Computed values

We ran ωB97M-V/SMD//B3LYP-D4 on the intermediate in the aqueous cleavage of the B-O bond of [B(OH)F2-OSiH3]⁻ (a cluster model of borosilicate glass) by OH⁻ (3 further explicit waters, etchant at 1 mol/L, dissociative path; at this point: with the bond broken and nothing in its place) (remark: continuum solvation is poor at so high a charge) and found that its net atomic charge of the boron centre from intrinsic atomic orbitals is 1.05 e and its leaving O atom charge (IAO) is -1.05 e.

We ran ωB97M-V/SMD//B3LYP-D4 on the intermediate in the aqueous cleavage of the B-O bond of [B(OH)3-OSiH3]⁻ (a cluster model of borosilicate glass) by F⁻ (3 further explicit waters, etchant at 1 mol/L, dissociative path; at this point: with the bond broken and nothing in its place) (remark: continuum solvation is poor at so high a charge) and found that its net atomic charge of the boron centre from intrinsic atomic orbitals is 0.95 e and its leaving O atom charge (IAO) is -1.04 e.